NiAuIn (#74), +2% uniaxial deformation along [010] / r2SCAN / distance from Ni to its farthest first-shell neighbor 2.758 Å / avg. transverse strain ε_T -0.670 %
NbNi2 (Cmcm), -0.8% biaxial strain in the (001) plane / r2SCAN / distance from Ni to its farthest first-shell neighbor 3.000 Å / ε_⊥ (normal to the (001) plane) 0.705 %